{"compound": "amorphous InGaZnO4 (cooled at 3 K/ps)", "system": "Zn atom (bonded to 4 O; 3.18 Å from the defect) at an O vacancy (charge +2; the missing O was bonded to 2 In and 1 Ga; nearest metals In at 2.5 Å, In at 2.6 Å, Ga at 2.6 Å, Ga at 3.2 Å and Zn at 3.2 Å)", "method": "DFT (r2SCAN)", "remark": "not checked against measurements; a learned potential made the glass; without the cell's charged background, about 0.2 eV higher per unit of positive charge; with the core hole its sign may differ", "Zn 1s binding energy shift in the initial-state approximation, relative to the Zn mean in the pristine film [eV]": 0.36, "initial-state ΔBE(Zn 1s) vs. the same atom without the defect [eV]": 0.11}
{"compound": "c-Si", "system": "defect pair of substitutional gallium and a carbon interstitial defect, charge -1, Cs symmetry", "method": "RPBE at r²SCAN's lattice", "average C–Si bond length (3 bonds of the defect C, 64-site supercell, single k-point) [Å]": 1.796}
{"compound": "amorphous 5:1:6 indium-gallium-zinc oxide", "system": "O atom (bonded to 2 In and 1 Zn at 1.93 to 2.12 Å), defect-free, quenched sample 4", "method": "HSE06 on r²SCAN geometries", "remark": "such values missed their lab check; a learned potential made the glass", "¹⁷O C_Q [MHz]": 5.20}
{"compound": "the gas-phase reaction Al(CH3CH(CH3)O)(CH3)2 + SiH(NH2)3 → AlH(CH3CH(CH3)O)(CH3) + Si(CH3)(NH2)3", "system": "second reactant: a molecular model of a hydride on nitride; surface modeled: silicon nitride", "method": "ωB97X-D3(BJ)", "R_Al–C (reacting bond in reactant 1) [Å]": 1.95, "MBO of the reacting Al–C bond in reactant 1": 1.08, "Hirshfeld charge of Al in the first reactant [e]": 0.61, "length of the reacting Si–H bond in the second reactant [Å]": 1.49, "second-reactant Mayer bond order for the Si–H bond that undergoes reaction": 0.95, "Hirshfeld charge at the Si center of the second reactant [e]": 0.42}
{"compound": "gas-phase reaction AlH2(vinyl) → AlH + C2H4", "method": "ωB97M-V//PBE0-D3(BJ)", "remark": "not checked against measurements", "ΔrH(298 K) [kJ mol⁻¹]": 120.2, "reaction Gibbs energy, ΔrG, at T = 298 K and p = 1 bar [kJ mol⁻¹]": 85, "reaction Gibbs energy, ΔrG, at T = 500 K and p = 1 bar [kJ mol⁻¹]": 61, "reaction Gibbs energy, ΔrG, at T = 700 K and p = 1 bar [kJ mol⁻¹]": 38}
{"compound": "H loss from cyclo[C(CH2CH3)CH2CH2CH2CH]* to the surface, giving cyclo[C(CH2CH3)CH2CH2CHCH]* + H*, on Al/Ir-terminated IrAl(110)", "method": "RPBE//rev-vdW-DF2", "transition-state energy relative to the gas-phase reactant [eV]": 0.97}
{"compound": "Ru(0001) (clean surface)", "system": "reaction Ti(NMe2)4 → C8H23N4Ti* + H* (by C-H scission; Ti(NMe2)4 = tetrakis(dimethylamido)titanium) at a full inhibitor layer of aniline (bound by aniline → C6H6N* + ½ H2; 1.9 per nm²), 1.57 nm² cell, gas at 10 Pa", "method": "transition-state theory on optB88-vdW//r²SCAN+rVV10", "remark": "not checked against measurements; with estimated vibrations", "Arrhenius activation energy for reaction from the adsorbed state (250 °C) [eV]": 0.63, "log10 of the rate constant from the adsorbed state in s⁻¹ at 250 °C": 2.1, "log10(k_−1/s⁻¹) for the reverse step at 250 °C": 6.5, "log10 of the reactive sticking coefficient at 250 °C": -7.2}
{"compound": "a-Al2O3 slab with 7.2 surface OH per nm²", "system": "reaction O-H* + MoCp2H2 → O-MoH2(C5H5)* + CpH (MoCp2H2 = bis(cyclopentadienyl)dihydridomolybdenum) at a full inhibitor layer of acetylacetone (enol) (bound by Hacac + OH* → C5H7O2* + H2O; 3.6 per nm²), less one molecule per cell,, 1.11 nm² cell", "method": "HSE06-D3(BJ)//r²SCAN+rVV10", "remark": "not checked against measurements; an unconfirmed saddle; one patch of a glass that a learned potential made; the slab has a lower form", "transition-state energy referenced to the reactants at infinite separation [eV]": 2.12, "activation energy from the adsorbed state [eV]": 2.82, "inhibitor-induced shift in transition-state energy (inhibited minus uninhibited surface, each at its best site) [eV]": 1.47}